Calculated properties

LDA run on B4N3P (Cm), (010) face, slab thickness = 6.8 Å finished: ionization potential (IP) = 5.93 eV
HSE run on gallium selenide (GaSe), neutral vacant gallium site (Va_Ga) in a sheet, 32-atom supercell (remark: doubtful) finished: ionization potential (IP) = 5.96 eV
vdW-DF-cx run on GeSi2 (C2/m), (001) face, slab thickness 3.8 Å, H-passivated finished: ionization potential (IP) = 5.00 eV
GGA-PBE run on Na2CdSnS4 (I-42m), (001) face, slab thickness = 9.9 Å finished: ionization potential (IP) = 5.99 eV